Calculated properties

Within LAK on r2SCAN geometries, an O atom (bonded to 2 In and 1 Ga; 3.19 Å from the defect) at an O vacancy (charge 0; the missing O was bonded to 1 In and 2 Ga; nearest metals Ga at 1.6 Å, In at 1.6 Å, Ga at 2.7 Å, Ga at 3.0 Å and In at 3.2 Å) in amorphous indium gallium oxide with an atomic In:Ga ratio of 1:1 (remark: such values missed their lab check; a learned potential made the glass; the sign means little, as η is near 1) is found to have a ¹⁷O C_Q of 3.95 MHz. Within r²SCAN, an In atom (neighbours O at 2.08, 2.12, 2.17, 2.21 and 2.42 Å; nearest metal In at 3.18 Å; 2.01 Å from the defect) at an O vacancy (charge +1; the missing O was bonded to 2 In and 1 Ga; nearest metals Ga at 1.9 Å, In at 2.0 Å, In at 2.7 Å, In at 3.3 Å and In at 3.5 Å) in amorphous indium gallium oxide with an atomic In:Ga ratio of 2:1 (remark: not checked against measurements; a learned potential made the glass; it may ionize in a larger cell; this method's Ga and In couplings were 30 to 70% too small in two measured radicals; the isotropic part lacks core polarization; this form is never the stable one in HSE06) is found to have an isotropic hyperfine constant A<sub>iso</sub> of ¹¹⁵In of 992 MHz, a principal hyperfine parameter A<sub>ii</sub> of ¹¹⁵In (smallest in magnitude) of 951 MHz, a principal hyperfine parameter A<sub>ii</sub> of ¹¹⁵In (second largest in magnitude) of 954 MHz and a ¹¹⁵In hyperfine coupling tensor principal component (largest in magnitude) of 1070 MHz. The reaction O-H* + SiMe2Cl2 → O-SiMe2Cl* + HCl (SiMe2Cl2 = dichlorodimethylsilane) on amorphous Al<sub>2</sub>O<sub>3</sub> with 7.2×10¹⁴ OH/cm² (1.11 nm² cell) was studied in r2SCAN+rVV10 (remark: this method missed its lab check on barriers; one patch of a glass that a learned potential made; the slab has a lower form), where its activation energy from the adsorbed state equals 0.02 eV and its apparent activation energy relative to the separated reactants equals -0.92 eV. Within r2SCAN+rVV10//rev-vdW-DF2, the reaction MoI4(g) + 3/2 Si2H6(g) → MoSi2(s) + SiI4(g) + 9/2 H2(g) (remark: this method missed its lab check, putting depositions too far uphill) is found to have a reaction energy from total electronic energies of -3.43 eV, a Gibbs free energy change at 200 °C for gaseous reactants and products each at 1 bar of -4.73 eV, a Gibbs free energy change at 300 °C for gaseous reactants and products each at 1 bar of -4.97 eV and a Gibbs free energy change at 400 °C for gaseous reactants and products each at 1 bar of -5.21 eV. Within r2SCAN + T-matrix and Boltzmann transport, substitutional Hf on the B site (Hf<sub>B</sub>) in cubic BAs (charge +1, Hf relaxed off the site, no free-carrier scattering, 1e20 defects/cm³) (remark: this method missed its lab check on dopants that give free carriers) is found to have a κ<sub>ph</sub> at T = 200 K of 106 W/(m·K), a κ<sub>ph</sub> at T = 400 K of 71.2 W/(m·K) and a κ<sub>ph</sub> at T = 600 K of 58.9 W/(m·K). Within LAK on r2SCAN geometries, SiGe:Al (F-43m, N_Al = 3.7×10²⁰ cm⁻³, 1.56% of Si sites) (ordered alloy, periodic array of neutral dopants, at the undoped r2SCAN lattice, no spin-orbit coupling) (remark: not checked against measurements) is found to have a hole–dopant scattering potential (rms matrix element × cell volume) for states 0.49 Å⁻¹ apart and 0.26 eV from the band edge of 51 eV Å³. Within r2SCAN ΔSCF, a Ga atom (neighbours O at 1.88, 1.95, 1.99 and 1.99 Å; H at 1.68 Å; nearest metal Ga at 2.80 Å; 1.68 Å from the defect) at an O vacancy holding one H (charge -1; as H on metal; the missing O was bonded to 1 In, 1 Ga and 2 Zn; nearest metals Ga at 1.9 Å, In at 2.2 Å, Zn at 2.2 Å, Zn at 2.7 Å and Zn at 3.6 Å) in a-InGaZnO<sub>4</sub> obtained at a quenching rate of 270 K ps⁻¹ (remark: not checked against measurements; a learned potential made the glass; it may ionize in a larger cell; metals trap two of the electrons, and in HSE06 such forms are almost never as stable as charge +1; without the cell's charged background, about 0.2 eV higher per unit of positive charge) is found to have a Ga 2p core-level shift (CLS) from the mean Ga binding energy in the pristine film of -0.13 eV. Within r2SCAN on r2SCAN+rVV10 geometries, a C atom (bonded to 3 H and N; one of 2 alike) of intact adsorbed AlH3(NEtMe2) on OH-terminated α-cristobalite SiO<sub>2</sub>(101) bearing 4.9 single Si–OH groups per square nanometer (coverage 0.61 per nm²) is found to have a Bader atomic charge q(C) in the electronic ground state of 0.28 e, a QTAIM charge of C in the presence of the core hole, including the hole's charge of -0.78 e and a Bader electron gain ΔN of the adsorbate in response to core ionization (overestimates the transferred charge) of 0.06. Within HSE06-D3(BJ)//r2SCAN+rVV10, the reaction O-H* + Hf(NMe2)4 → O-Hf(NMe2)3* + HNMe2 (first ligand exchange) on β-Si<sub>3</sub>N<sub>4</sub>(0001) terminated with 6.0 OH and 6.0 NH groups per nm² (1.50 nm² cell) (remark: r2SCAN+rVV10 missed its lab check on barriers; no saddle was found; the barrier from the intact adsorbed state is unknown) is found to have an overall energy barrier including desorption (largest rise from any state to a later one) of 0.29 eV. Within HSE, substitutional Cu on the In site (Cu<sub>In</sub>) in bixbyite In<sub>2</sub>O<sub>3</sub> (space group Ia-3) (charge 0, spin 1, on the In site with 6 O at a mean 2.18 Å, about S6 symmetry, nucleus: In with 6 O at 2.18 to 2.19 Å, 5.07 Å from the atom with the most spin, mean of 6 alike) (remark: the isotropic part lacks core polarization) is found to have a ¹¹⁵In HFC tensor principal value closest to zero of -2.88 MHz, an indium-115 hyperfine tensor eigenvalue with the second-largest absolute value of -3.11 MHz and a largest-magnitude principal value of the ¹¹⁵In hyperfine tensor of -3.24 MHz. Within ωB97M-V//r2SCAN+rVV10, the reaction O-H* + Hf(NMe2)4 → O-Hf(NMe2)3* + HNMe2 (Hf(NMe2)4 = tetrakis(dimethylamido)hafnium) at a full inhibitor layer of (dimethylamino)trimethylsilane (bound by SiMe3(NMe2) + H* → SiC3H9* + C2H7N; 3.9 per nm²), less one molecule per cell, on amorphous Ta<sub>2</sub>O<sub>5</sub> with 4.7×10¹⁴ OH/cm² (1.27 nm² cell) (remark: not checked against measurements; an unconfirmed saddle; one patch of a glass that a learned potential made; the slab has a lower form) is found to have an apparent activation energy relative to the separated reactants of -0.59 eV and an activation energy from the adsorbed state of 0.08 eV. monoclinic (P21/c) Hf0.5Zr0.5O2 with Ti on 18.8% of the cation sites (stress-free, one quasi-random Hf13Zr13Ti6O64 cell) was studied in r2SCAN+rVV10 (remark: not checked against measurements), where its mean high-frequency relative permittivity equals 5.06. ion-pair production in the gas phase (e + MnBr(CO)3 → Mn(CO)3⁺ + Br⁻ + e) was studied in r2SCAN-D4//ωB97X-D3(BJ) (remark: not checked against measurements), where its thermodynamic threshold energy at 0 K equals 7.77 eV. Within harmonic transition-state theory on rev-vdW-DF2, the reaction Ti(N(CH3)2)2(CH3)Cl* → Ti(N(CH3)2)2Cl* + CH3* on Al-terminated Al3Ti(110) (remark: this method missed its lab check on barriers) is found to have a log10 of the forward rate constant in s⁻¹ at 200 °C of 8.4, a log10 of the forward rate constant in s⁻¹ at 300 °C of 9.3, a log10 of the forward rate constant in s⁻¹ at 400 °C of 9.9 and a log₁₀(k_−1/s⁻¹), reverse step, per site with θ = 1 for each reacting adsorbate, T = 300 °C of 5.5. EtSH adsorbed on bare cubic TaN(100), distorted (coverage 0.65 per nm², intact) was studied in rev-vdW-DF2 (remark: the thin slab distorts; the surface is metastable, as it has a lower form), where its shortest S(adsorbate)-Ta(surface) bond length equals 2.61 angstrom. SiF<sub>4</sub> on clean RuAl(110) (coverage 1.00 per nm², reacted: split into SiF3 (on Ru) and F (on Al and Ru), 1 Si-F bond opened) was studied in rev-vdW-DF2 (remark: the same calculation in r2SCAN+rVV10 missed its lab check; other products may be lower), where its reaction energy for chemisorption from the gas, with reaction at the surface (negative = exothermic) equals -0.78 eV. Within detailed balance with unit sticking on rev-vdW-DF2, CH2CHNH2 adsorbed on Si-terminated NiSi2(111) (remark: this method missed its lab check on binding energies) is found to have a log10(k<sub>d</sub>/s⁻¹) for desorption at 200 °C of 8.0, a log10(k<sub>d</sub>/s⁻¹) for desorption at 300 °C of 9.9 and a log10(k<sub>d</sub>/s⁻¹) for desorption at 400 °C of 11.2. Within HSE, N substitutional at the Se site of freestanding single-layer GaSe (remark: such sites, shapes and spins missed their lab check) is found to have a total magnetic moment (spin only) in charge state +1 of 0.0 μ_B, a d<sub>NN</sub>(N–Ga), q = +1 of 1.91 angstrom, a Bader charge of the N atom in charge state +1 of -1.42 e, a total magnetic moment (spin only) in charge state 0 of 1 μ_B, a d<sub>NN</sub>(N–Ga), q = 0 of 1.94 angstrom and a Bader charge of the N atom in charge state 0 of -1.34 e. Within harmonic transition-state theory on r2SCAN+rVV10//rev-vdW-DF2, the transfer of one nitrogen atom from adsorbed MoNF to the Mo/N-terminated β-Mo<sub>2</sub>N(001) surface to leave adsorbed MoF (remark: the same calculation in rev-vdW-DF2 missed its lab check on barriers; the surface itself rearranges) is found to have a log10 of the forward rate constant in s⁻¹ at 200 °C of 1.9, a log10 of the forward rate constant in s⁻¹ at 300 °C of 3.8, a log10 of the forward rate constant in s⁻¹ at 400 °C of 5.2 and a log₁₀(k_−1/s⁻¹), reverse step, per site with θ = 1 for each reacting adsorbate, T = 300 °C of 6.5. The reaction HfCp(NMe2)3 → C11H22HfN3* + H* (by C-H scission; HfCp(NMe2)3 = (cyclopentadienyl)tris(dimethylamido)hafnium) at a full inhibitor layer of trimethoxy(phenyl)silane (bound by SiPh(OMe)3 → SiC9H13O3* + ½ H2; 1.3 per nm²), less one molecule per cell, on bare W(110) (1.48 nm² cell) was studied in optB88-vdW//r2SCAN+rVV10 (remark: not checked against measurements; a spectator ligand has slipped on or left its metal), where its reaction energy to the adsorbed products, relative to the separated reactants equals -2.08 eV. Within r2SCAN-D4//ωB97X-D3(BJ), the gas-phase dissociative ionization e⁻ + Mo(MeCp)(CO)2(NO) → Mo(MeCp)(CO)2⁺ + NO + 2 e⁻ (remark: not checked against measurements; a ground state's spin is unsure) is found to have a thermodynamic threshold energy at 0 K of 10.68 eV. Within transition-state theory on optB88-vdW//r2SCAN+rVV10, RuO4 adsorbed on a full inhibitor layer of trichloro(propyl)silane (bound by Si(nPr)Cl3 → SiC3H7Cl2* + Cl*; 1.7 per nm²) on pristine TiN(100) (1.78 nm² cell) (remark: not checked against measurements; its electronic state is in doubt; with estimated vibrations) is found to have a molecular desorption activation energy from the local Arrhenius slope at 250 °C of 5.45 eV, a decadic logarithm of the molecular desorption rate constant in s⁻¹ at 150 °C of -47.2, a decadic logarithm of the molecular desorption rate constant in s⁻¹ at 250 °C of -34.7 and a decadic logarithm of the molecular desorption rate constant in s⁻¹ at 350 °C of -26.3. the reaction Al(CH<sub>3</sub>)Br<sub>2</sub>(a) → Al(CH<sub>3</sub>)Br(a) + Br(a) on Al-terminated γ-TiAl(110) was studied in harmonic transition-state theory on optB88-vdW//rev-vdW-DF2 (remark: the same calculation in rev-vdW-DF2 missed its lab check on barriers), where its log10 of the forward rate constant in s⁻¹ at 200 °C equals 11.4, its log10 of the forward rate constant in s⁻¹ at 300 °C equals 11.6, its log10 of the forward rate constant in s⁻¹ at 400 °C equals 11.8, its log₁₀(k_−1/s⁻¹), reverse step, per site with θ = 1 for each reacting adsorbate, T = 300 °C equals 12.1 and its base-10 logarithm of the reactive sticking coefficient at 300 °C equals 0.0. The four-layer hexagonal inclusion on (111) in InAs (space group F-43m) (both faces together) was studied in HSE06 on r2SCAN geometries (remark: not checked against measurements; the cell has little or no gap), where its planar fault energy equals 53.8 mJ/m².